Computed values

We ran HSE06//r2SCAN+rVV10 on β-Si₃N₄(0001) with surface densities of 6.0 nm⁻² OH and 6.0 nm⁻² NH, following replacement of 0.7 nm⁻² OH with Cl (1.50 nm² cell) (remark: the starting surface has a lower form) and found that its E_HOMO of the slab's top half (vs. vacuum level) is -7.38 eV and its conduction band edge of the slab's upper half on the absolute (vacuum) scale is -1.23 eV.

We ran r2SCAN+rVV10 on aminated monoclinic HfO₂(001) with bridging NH₂ at 3.8 per nm² and bridging OH at 3.8 per nm² (1.05 nm² cell) and found that its E_HOMO of the slab's top half (vs. vacuum level) is -5.93 eV and its conduction band edge of the slab's upper half on the absolute (vacuum) scale is -1.74 eV.

We ran HSE06//r2SCAN+rVV10 on AlN(10-10), with one OH on each top Al and one H on each top N, after replacing 6.5 OH per nm² by Cl (0.93 nm² cell) (remark: the starting surface has a lower form) and found that its E_HOMO of the slab's top half (vs. vacuum level) is -7.63 eV and its conduction band edge of the slab's upper half on the absolute (vacuum) scale is -2.59 eV.

When initially bare α-Al2O3(0001), after replacing 7.3 O per nm² by 2 F each (1.37 nm² cell) is calculated with r2SCAN+rVV10 (remark: a rebuilt layer, which a real surface needn't reach), the E_HOMO of the slab's top half (vs. vacuum level) is -9.09 eV and the conduction band edge of the slab's upper half on the absolute (vacuum) scale is -2.42 eV.

We ran r2SCAN+rVV10 on the initially bare rutile TiO₂(110) surface at HF coverage of 1.7 nm⁻² (1.15 nm² cell) (remark: a rebuilt layer, which a real surface needn't reach; sensitive to the slab's thickness) and found that its E_HOMO of the slab's top half (vs. vacuum level) is -7.92 eV and its conduction band edge of the slab's upper half on the absolute (vacuum) scale is -5.21 eV.

We ran r2SCAN+rVV10 on Si(110)-H surface with 3.2 nm⁻² of additional adsorbed H on top of one H per top Si atom (1.25 nm² cell) (remark: a rebuilt layer, which a real surface needn't reach; this method missed its lab check on level shifts) and found that its E_HOMO of the slab's top half (vs. vacuum level) is -4.89 eV and its conduction band edge of the slab's upper half on the absolute (vacuum) scale is -3.61 eV.

When hydroxylated rutile SnO2(110), with 4.7 terminal OH and 4.7 bridging OH per nm², after replacing 9.3 OH per nm² by F (1.29 nm² cell) is calculated with HSE06//r2SCAN+rVV10 (remark: sensitive to the slab's thickness), the E_HOMO of the slab's top half (vs. vacuum level) is -10.95 eV and the conduction band edge of the slab's upper half on the absolute (vacuum) scale is -7.63 eV.

When a reconstruction of the F-bearing fluorinated (101̄0) face of hexagonal wurtzite ZnO, with 0.7 O removed per nm² and 2 F put in place of each (1.34 nm² cell) is calculated with HSE06//r2SCAN+rVV10 (remark: a rebuilt layer, which a real surface needn't reach), the E_HOMO of the slab's top half (vs. vacuum level) is -8.42 eV and the conduction band edge of the slab's upper half on the absolute (vacuum) scale is -5.14 eV.

When initially clean GaN(101̄0) with 2.0 adsorbed HF molecules per nm² (0.99 nm² cell) is calculated with r2SCAN+rVV10, the E_HOMO of the slab's top half (vs. vacuum level) is -6.70 eV and the conduction band edge of the slab's upper half on the absolute (vacuum) scale is -4.58 eV.

When a rearranged form of bare β-Ga2O3(010), after replacing 7.3 O per nm² by S (1.37 nm² cell) is calculated with HSE06//r2SCAN+rVV10 (remark: a rebuilt layer, which a real surface needn't reach), the E_HOMO of the slab's top half (vs. vacuum level) is -6.84 eV and the conduction band edge of the slab's upper half on the absolute (vacuum) scale is -3.38 eV.

We ran r2SCAN+rVV10 on Cl-passivated Si₀.₅Ge₀.₅(100)-2×1 (1 Cl/dimer atom) at an added O coverage of 13.1 atoms nm⁻² (1.23 nm² cell) (remark: a rebuilt layer, which a real surface needn't reach; one random arrangement of the alloy; this method missed its lab check on level shifts) and found that its E_HOMO of the slab's top half (vs. vacuum level) is -5.79 eV and its conduction band edge of the slab's upper half on the absolute (vacuum) scale is -4.52 eV.

When HBr-adsorbed α-quartz SiO₂(0001) (0.7 molecules/nm², initially bare with Si–O–Si termination) (1.44 nm² cell) is calculated with HSE06//r2SCAN+rVV10 (remark: a rebuilt layer, which a real surface needn't reach), the E_HOMO of the slab's top half (vs. vacuum level) is -8.79 eV and the conduction band edge of the slab's upper half on the absolute (vacuum) scale is -1.29 eV.

When a-InGaZnO₄ with surface OH (rearranged structure) after OH → Cl exchange at 5.2 sites/nm² (1.16 nm² cell) is calculated with r2SCAN+rVV10 (remark: a rebuilt layer, which a real surface needn't reach; one patch of a glass that a learned potential made), the E_HOMO of the slab's top half (vs. vacuum level) is -7.45 eV and the conduction band edge of the slab's upper half on the absolute (vacuum) scale is -5.21 eV.

When 4H-SiC(0001), with one OH on each top Si atom, after replacing 1.0 OH per nm² by Cl (0.98 nm² cell) is calculated with HSE06//r2SCAN+rVV10 (remark: on the hexagonally stacked one of this polytype's two terraces; r2SCAN+rVV10 missed its lab check on level shifts; the starting surface has a lower form), the E_HOMO of the slab's top half (vs. vacuum level) is -6.43 eV and the conduction band edge of the slab's upper half on the absolute (vacuum) scale is -3.07 eV.

We ran r2SCAN+rVV10 on initially bare InP(110), after adsorbing 4.1 HCl per nm² (1.47 nm² cell) (remark: this method missed its lab check on level shifts) and found that its E_HOMO of the slab's top half (vs. vacuum level) is -6.63 eV and its conduction band edge of the slab's upper half on the absolute (vacuum) scale is -5.05 eV.

We ran HSE06//r2SCAN+rVV10 on a rearranged form of hydroxylated hexagonal La2O3(0001), with OH, after adsorbing 1.7 HCl per nm² (1.20 nm² cell) (remark: a rebuilt layer, which a real surface needn't reach) and found that its E_HOMO of the slab's top half (vs. vacuum level) is -6.34 eV and its conduction band edge of the slab's upper half on the absolute (vacuum) scale is -1.27 eV.